amorphous In-Zn oxide (In:Zn = 1:5), O atom (bonded to 1 In and 3 Zn at 1.95 to 2.13 Å), defect-free, quenched sample 3
functional: LAK on r²SCAN geometries
remark: such values missed their lab check; a learned potential made the glass; the sign means little, as η is near 1
¹⁷O quadrupolar coupling constant C_Q: 2.84 MHz

the aqueous cleavage of the Ga-N bond of Ga(OH)2(H2O)-NHGa(OH)2(H2O) (a cluster model of GaN) by two HF, 3 further explicit waters, etchant at 1 mol/L, its parts already together, a path on which the metal first binds the new group
functional: PBE0-D3(BJ)/SMD//B3LYP-D4
remark: this method missed its lab check; includes the metal's uptake of water; the metal may hold too few waters; forms with a further bridge, which can be much lower, were left out
Gibbs free energy change ΔG on going from the separated reactants to the second TS (Ga–F bond formation) at 25 °C: -13.6 kJ/mol

one Ca atom on free-standing monolayer 1H-WS2 with two neighbouring S vacancies in the upper face, where it lands from above
functional: r²SCAN+rVV10
Bader charge on the Ca atom: 1.46 e
local magnetic moment on the Ca atom from Hirshfeld partitioning: 0.00 Bohr magnetons
M<sub>tot</sub>: 0.0 Bohr magnetons
d<sub>min</sub>(Ca–S): 2.87 Å
d<sub>min</sub>(Ca–W): 3.03 Å

the aqueous cleavage of the Si-O bond of Si(NH2)3-OSiH3 (a cluster model of silicon oxynitride) by OH⁻ with N(CH3)4⁺, 3 further explicit waters, etchant at 1 mol/L, its parts already together, associative path
functional: ωB97M-V/C-PCM//B3LYP-D4
remark: this method missed its lab check; the change with temperature is unreliable
log10 of the reaction rate per bond in 1/s from the Eyring equation at 80 °C with the preassociated etchant complex at 1 M: 2.6

bare cubic TaN(100), distorted, C atom (bonded to N and 3 C; one of 2 alike) of intact adsorbed W(NtBu)2(NMe2)2, coverage 0.65 per nm²
functional: r²SCAN+rVV10
remark: the thin slab distorts; the surface is metastable, as it has a lower form; at best metastable, as a reacted form is lower; a bond of the surface opens
d_C-N: 1.44 Å
C–C bond length: 1.54 Å
vertical offset Δz from the highest non-H atom of the pre-adsorption surface: 5.1 Å

amorphous indium zinc oxide with an atomic In:Zn ratio of 5:1, In atom (bonded to 6 O; 3.81 Å from the defect) at interstitial H (charge -1; as H on metal; nearest metals In at 1.9 Å, In at 1.9 Å, In at 3.1 Å, In at 3.3 Å and Zn at 3.4 Å)
functional: r2SCAN
remark: not checked against measurements; a learned potential made the glass; usually not the lowest form at this charge; without the cell's charged background, about 0.2 eV higher per unit of positive charge; with the core hole its sign may differ
In 1s binding energy shift in the initial-state approximation, relative to the In mean in the pristine film: -0.02 eV
In 1s binding energy shift without final-state effects, relative to the same atom in the absence of the defect: -0.08 eV

HfO<sub>2</sub> (space group Pca2<sub>1</sub>, orthorhombic), F<sub>O</sub>-Ti<sub>Hf</sub>, charge 0, spin 1/2, on the O site with 3 Hf at a mean 2.10 Å, about C1 symmetry, nucleus: O with 1 Ti at 2.10 Å and 3 Hf at 2.12 to 2.23 Å, 2.1 Å from the atom with the most spin
functional: HSE06
remark: the electron may be partly the host's own
isotropic part of the ¹⁷O hyperfine tensor: 2.78 MHz
electron–nuclear dipolar coupling constant T for ¹⁷O (A∥ = A<sub>iso</sub> + 2T): -2.17 MHz
quadrupolar coupling constant χ of oxygen-17: -1.02 MHz
EFG asymmetry (V<sub>xx</sub> − V<sub>yy</sub>)/V<sub>zz</sub>: 0.41
net spin within the atom's Voronoi cell: 0.016 electrons
PAW-sphere p spin population of the atom: 0.002 electrons

monoclinic ZrO<sub>2</sub>, Nb<sub>Zr</sub>-H<sub>i</sub>, charge -1, spin 1/2, about C1 symmetry, nucleus: O with 3 Zr at 2.09 to 2.25 Å, 1 H at 2.16 Å and 1 Nb at 2.18 Å, 2.18 Å from the atom with the most spin
functional: r²SCAN on HSE06 geometries
remark: in a test radical the isotropic part was over 25% off the all-electron value
isotropic part of the ¹⁷O hyperfine tensor: 0.88 MHz
electron–nuclear dipolar coupling constant T for ¹⁷O (A∥ = A<sub>iso</sub> + 2T): -2.86 MHz

F/AlN(0001) at θ = 0.75 F per surface Al, surface Al atom (bonded to 3 N and F; 1.8 Å below the adsorbate-free surface's top heavy atom; one of 2 alike) beside intact adsorbed SiH4, adsorbate coverage of 1.00 per nm²
functional: PBEsol ΔSCF on r²SCAN+rVV10 geometries
remark: its lab check passed, but had no case like this; the slab has an unscreened polarization field; the slab's own field lowers the top's lines by roughly 0.55 eV against the substrate's; a bond of the surface opens
Al 2p3/2 BE shift from the substrate signal: 0.81 eV

the reaction Al(CH3CH(CH2)CH3)2Cl* → Al(CH3CH(CH2)CH3)2* + Cl* on Al-terminated NiAl(100)
functional: harmonic transition-state theory on optB88-vdW//rev-vdW-DF2
remark: the same calculation in rev-vdW-DF2 missed its lab check on barriers
log10 k<sub>f</sub>(200 °C) in s⁻¹: 10.7
log10 k<sub>f</sub>(300 °C) in s⁻¹: 11.1
log10 k<sub>f</sub>(400 °C) in s⁻¹: 11.4
300 °C reverse rate constant per site at unit coverages, log10(k/s⁻¹): 9.9
log10 of the reactive sticking probability at 300 °C: 0.0

amorphous indium gallium zinc oxide with an atomic ratio of In:Ga:Zn = 2:2:1, O atom (of a hydroxyl; neighbours Zn at 1.99 Å (which has 4 O), In at 2.12 Å (6 O), In at 2.55 Å (6 O); H at 0.985 Å; 0.98 Å from the defect) at interstitial H (charge +1; as a hydroxyl; nearest metals Zn at 2.5 Å, Zn at 2.7 Å, Ga at 2.8 Å, In at 2.8 Å and In at 2.9 Å)
functional: r²SCAN with a full core hole
remark: such values missed their lab check; a learned potential made the glass
oxygen K-edge absorption threshold shift ΔE relative to the same atom in the absence of the defect: 2.30 eV
O K-edge NEXAFS centroid shift referenced to the same atom without the defect: 0.97 eV

Si<sub>2</sub>H<sub>6</sub>(a) → SiH<sub>3</sub>SiH<sub>2</sub>(a) + H(a) on Si-terminated NbSi<sub>2</sub>(10-12) predosed to a coverage of 9.1 Cl atoms/nm², cell cross-section 1.53 nm^2
functional: optB88-vdW//rev-vdW-DF2
remark: the same calculation in rev-vdW-DF2 missed its lab check on clean surfaces' barriers; the surface itself rearranges; the layer rearranges into a lower form than its reference; the layer rearranges into a higher form than its reference, and a lower one may exist; an adsorbed state may be short-lived; the layer has a lower arrangement that the search missed; counts from the reactant's rearranged layer; the top may be too high, as its layer is in a higher form than the reactant's; the search may have missed a lower arrangement of the layer; may include a further rebuilding of the surface; the barrier may be far too high, as the top wasn't joined to the reactant; getting through the layer probably has a higher barrier; no saddle, as the path falls straight to the products
maximum energy along the proposed path relative to the separately adsorbed products: 0.92 eV

diamond(100)-(2×1), with one H on each dimer atom, after replacing 11.9 H per nm² by Cl, removal of one surface atom as CCl2(g), 1.01 nm^2 surface supercell
functional: RPBE//r²SCAN+rVV10
remark: not checked against measurements; an upper bound
lowest-energy removal cost among the sites examined, any ligands taken off the surface: 3.45 eV

thermal ALD of Ni on Ni(111) from Ni(tmeda)Cl2, then NH3, then H2, doses: 10 Pa for 2 s then 100 Pa for 10 s then 100 Pa for 10 s, with 5 s purges, tmeda: tetramethylethylenediamine
functional: a mean-field microkinetic model on r²SCAN+rVV10//rev-vdW-DF2 (worse than guessing on published processes)
remark: this model missed its lab check; the model has no sink for the precursor's carbon, so any that stays limits growth; the precursor may be bound too weakly, as this method favours another spin; self-limited growth
net Ni deposition per ALD cycle at 300 °C: 0.64 atoms/nm²
net Ni deposition per ALD cycle at 400 °C: 1.3 atoms/nm²

amorphous indium gallium zinc oxide with an atomic ratio of In:Ga:Zn = 1:2:1, Zn atom (neighbours O at 1.84, 1.87 and 1.96 Å; nearest metal Zn at 2.79 Å), quenched structure 8, no defects
functional: LAK ΔSCF on r²SCAN geometries
remark: not checked against measurements; a learned potential made the glass
zinc 2p core-level binding energy minus its mean value in the film without defects: 0.10 eV

SiMe3Cl adsorbed on bare tetragonal SrTiO3(001), SrO-ended, coverage 0.83 per nm², reacted: split into SiC3H9 (on O) and Cl (on Sr), 1 Si-Cl bond opened
functional: HSE06-D3//r²SCAN+rVV10
remark: not checked against measurements; the real surface's reconstruction is left out; other products may be lower
ΔE<sub>ads</sub>, reactive, from the gas phase (exothermic < 0): -3.09 eV

HfZrO<sub>4</sub> (space group Pc, monoclinic), N<sub>O</sub>-Y<sub>Zr</sub>, polar orthorhombic phase, Hf and Zr in alternate (001) planes, charge +1, spin 1/2, on the O site with 2 Hf and 1 Zr at a mean 2.11 Å, about C1 symmetry, nucleus: Y with 7 O at 2.15 to 3.02 Å and 1 N at 2.62 Å, part of the defect, 2.62 Å from the atom with the most spin
functional: HSE06
remark: the isotropic part lacks core polarization
⁸⁹Y HFC principal value (smallest in magnitude): -12.9 MHz
intermediate-magnitude principal component of A(⁸⁹Y): -12.9 MHz
largest-magnitude principal value of the ⁸⁹Y hyperfine tensor: -21.6 MHz

ligand swap between (COD)Ru(CH<sub>2</sub>CHCH<sub>2</sub>)<sub>2</sub> and Si<sub>2</sub>H<sub>6</sub> in the gas phase, forming (COD)RuH(CH<sub>2</sub>CHCH<sub>2</sub>) + CH<sub>2</sub>CHCH<sub>2</sub>SiH<sub>2</sub>SiH<sub>3</sub>, cod: 1,5-cyclooctadiene
functional: transition-state theory with Eckart tunneling on PW6B95-D3(BJ)//ωB97X-D3(BJ)
remark: not checked against measurements
log₁₀ of the second-order rate constant (cm³ molecule⁻¹ s⁻¹) in the infinite-pressure limit at 100 °C: -29.1
log₁₀ of the second-order rate constant (cm³ molecule⁻¹ s⁻¹) in the infinite-pressure limit at 200 °C: -26.0
log₁₀ of the second-order rate constant (cm³ molecule⁻¹ s⁻¹) in the infinite-pressure limit at 300 °C: -24.0
log₁₀ of the second-order rate constant (cm³ molecule⁻¹ s⁻¹) in the infinite-pressure limit at 400 °C: -22.6

first transition state in the aqueous cleavage of the Si-H bond of SiH2(OH)-H by OH⁻, 3 further explicit waters, etchant at 1 mol/L, associative path; at this point: Si-O forms and H transfer
functional: B3LYP-D4/C-PCM
silicon–hydrogen separation along the bond to the leaving group: 1.483 Å
modulus of the imaginary frequency ω<sub>i</sub>: 120 cm⁻¹
Si-O distance (forming bond): 2.503 Å
bond angle between the attacking and departing groups: 76 deg

Ir (space group Fm-3m, cubic), bismuth diffusing by the vacancy mechanism, replacing iridium, with an iridium-site vacancy as its partner
functional: r2SCAN
remark: this method missed its lab check on differences between solutes
activation energy of diffusion with equilibrium vacancies: 3.47 eV
E<sub>a</sub> for diffusion at constant c<sub>v</sub>: 1.82 eV

unpassivated MgO(100) surface, etch step SOCl2(g) → Cl (on 1 Mg) + SOCl (on 2 Mg and 1 O), with the surface's Mg-O parted (SOCl2 breaking its S-Cl bond), supercell cross-section 1.41 nm²
functional: HSE06-D3(BJ)//r²SCAN+rVV10
remark: not checked against measurements
E<sub>ads</sub> = E(surface + reactant) − E(surface) − E(reactant): -0.91 eV
reaction energy from separated reactants to product: -1.74 eV

amorphous indium gallium zinc oxide with an atomic ratio of In:Ga:Zn = 2:1:2, Zn atom (bonded to 4 O; 3.40 Å from the defect) at an O vacancy (charge 0; the missing O was bonded to 2 In and 1 Ga; nearest metals In at 1.5 Å, In at 2.0 Å, Ga at 2.1 Å, Ga at 3.2 Å and Zn at 3.4 Å)
functional: r2SCAN
remark: such values missed their lab check; a learned potential made the glass
electric quadrupole interaction constant C_Q(⁶⁷Zn): 9.2 MHz
electric-field-gradient (EFG) asymmetry η: 0.73

rutile GeO<sub>2</sub>, As<sub>Ge</sub>-F<sub>O</sub>, charge +1, spin 1/2, about Cs symmetry, nucleus: As with 5 O at 1.78 to 1.94 Å, part of the defect and with the most spin
functional: r²SCAN on HSE06 geometries
remark: this charge is never the stable one
eQV_zz/h at the ⁷⁵As nucleus: -58.5 MHz
net spin within the atom's Voronoi cell: 0.329 electrons

Ru<sub>2</sub>Al<sub>3</sub> (space group I4/mmm, tetragonal), gallium diffusing by the vacancy mechanism, replacing aluminum, with an aluminum-site vacancy as its partner
functional: optB86b-vdW on r²SCAN geometries
remark: not checked against measurements; an upper bound; activation energies built on it missed their lab check
in-plane migration barrier, (001) plane: 0.83 eV
upper-bound activation energy for migration in three dimensions: 3.23 eV
peak energy of the highest impurity–vacancy exchange step, measured from the most strongly bound impurity–vacancy pair: 0.59 eV

Ti-doped In<sub>2</sub>O<sub>3</sub> (Ia-3, 4.8×10²⁰ cm⁻³, 1.56% of In sites substituted), neutral dopant in a periodic supercell, site coordinated by 6 O, undoped r2SCAN lattice parameters, site symmetry 2, without SOC
functional: r2SCAN
remark: not checked against measurements; another form is close in energy, and other methods may prefer it
Fermi level relative to the conduction band minimum: 0.821 eV

RhSi (space group Pnma), He trapped at a vacancy of Rh, He next to 6 Si and 4 Rh, including the vacancy's formation, He taken from He gas, removed Rh referred to the pure element
functional: PBEsol on rescaled r²SCAN geometries
remark: not checked against measurements
solution energy E<sub>sol</sub> excluding zero-point energy: 4.31 eV
heat of solution with the ZPE correction calculated in r2SCAN: 4.41 eV

fully passivated Ge(100)-2×1 with one SH on each dimer atom along one side of the row and one H on each along the other, band of the Mo-O stretch of O bonded to Mo (the lower in wavenumber of 2 such; one mode per cell) at the reacting site after the step S-H* + MoO2Cl2 → S-MoO2Cl* + HCl, supercell cross-section 1.3 nm²
functional: PBEsol
remark: the product may have lower forms
mean length of the bonds involved in the stretch: 1.715 Å

SiO<sub>2</sub>/4H-SiC(1-100), O atom (bonded to 2 Si at 1.60 to 1.61 Å with an angle of 155°; 5.3 Å from the defect's centre; 6.1 Å into the amorphous SiO2 from the other interface) at an O vacancy (charge +1; spin moment 1 μB; 4.6 Å into the amorphous SiO2 from the interface) in a stack
functional: HSE06 ΔSCF
remark: atoms' shifts narrowly missed their lab check; one small model of the interface; the mean of any spin-split line; atoms move off their sites
O 1s core-level shift with respect to the mean binding energy in the interior of a-SiO<sub>2</sub> without the defect: 0.18 eV

amorphous indium gallium zinc oxide with an atomic ratio of In:Ga:Zn = 3:2:1, In atom (neighbours O at 2.04, 2.10, 2.10, 2.12, 2.37 and 2.50 Å; nearest metal Zn at 3.05 Å; 2.33 Å from the defect) at interstitial H (charge +1; as a hydroxyl; nearest metals In at 2.3 Å, In at 2.5 Å, In at 2.6 Å, Zn at 2.7 Å and In at 2.8 Å)
functional: HSE06 ΔSCF on r²SCAN geometries
remark: not checked against measurements; a learned potential made the glass; without the cell's charged background, about 0.2 eV higher per unit of positive charge
indium 3d core-level binding energy minus its mean value in the film without defects: 0.32 eV

AlMe2(OiPr) adsorbed on bare Cu(100), coverage 0.99 per nm², intact
functional: r²SCAN+rVV10
adsorbate charge state from Bader charge analysis (net charge, electron gain negative): 0.06 e
change in surface work function due to the adsorbate: -0.68 eV

Ni<sub>2</sub>Al<sub>3</sub> (space group P-3m1, trigonal), freestanding NW (wire axis ∥ [2-1-10], D = 1.15 nm), 31-atom Al<sub>19</sub>Ni<sub>12</sub> repeat unit
functional: r2SCAN
remark: not checked against measurements
per-atom excess energy E<sub>exc</sub> vs. bulk (0 K, extra atoms vs. Al metal): 0.635 eV per atom
nominal-area surface energy γ (0 K, excess atoms at the chemical potential of bulk Al metal): 2.18 J m⁻²

cubic ZnS, Ag<sub>Zn</sub>-Va<sub>Zn</sub>, ground-state configuration in each charge state
functional: DD-r²SCAN
remark: the pair may not be bound; not checked against measurements
lowest principal value of the defect elastic dipole, q = -3, Fermi energy at the valence-band maximum (expansion positive): -0.1 eV
intermediate principal value of the elastic dipole tensor (positive = expansive) for charge state -3, Fermi level at the VBM: 0.3 eV
maximum principal elastic dipole, charge -3, E<sub>F</sub> − E<sub>VBM</sub> = 0 (positive for expansion): 0.9 eV